Calculated properties

[HSE03] Ta2Te9 in C2/c: computed bandgap = 0.55 eV
[MS1] SrBaSb2O6 in Cm: E_f = -2.12 eV atom⁻¹
[r²SCAN] InHg2NaS4 in Cm, keeping the AgHg2InS4 lattice: average nearest-neighbor distance = 2.482 Å, average nearest-neighbor distance at the 4-coordinate Na site = 2.606 Å
[GGA-PBEsol] SnCaS2 in P4/nmm, Pmn2₁ symmetry before optimization: arithmetic mean of the Voigt and Reuss shear moduli = 31.96 GPa, VRH-averaged elastic modulus E = 81.42 GPa, C11 = 108.8 GPa, C12 = 55.29 GPa, C13 = 19.51 GPa
[LDA] PtCo6Ni in P-6m2: E_f = -0.03 eV atom⁻¹
[PBEsol+DMFT] Sn2AuNi3Sb in Cm, under biaxial strain of +2% in the (001) plane: largest screened d-shell local moment in the paramagnetic phase = 0.061 μB, highest instantaneous on-site magnetic moment of the d electrons = 0.974 μB, mass enhancement m*/m = 1.239
[MACE-MPA-0 (machine-learned potential)] Al2YBP4 in Imm2: softest optical mode frequency at q = 0 (negative if unstable) = -64.30 1/cm
[vdW-DF2] Zr3PtNiAgAl3 in P-62m (remark: doubtful: it includes the strain energy of another functional's geometry): energy difference ΔE with respect to the P-6 ordered configuration = -1.188 meV atom⁻¹
[MS2] Al4CuPt3 in Pmmm: E_f = -0.78 eV atom⁻¹
[TASK] SrSbO3 in C2/m: 50th-percentile optical transition energy = 7.223 eV
[SevenNet-0 (machine-learned potential)] Co3Ru7Nb2 in Pm: softest optical mode frequency at q = 0 (negative if unstable) = 28.06 1/cm
[GGA-PBEsol] LiCu2Sc3 in P4/mmm: density of states within about 0.2 eV of the Fermi energy = 0.852 states/eV per atom, arithmetic mean of the Voigt and Reuss shear moduli = 30.20 GPa, VRH-averaged elastic modulus E = 76.55 GPa, C11 = 104.3 GPa, C12 = 54.05 GPa, C13 = 40.21 GPa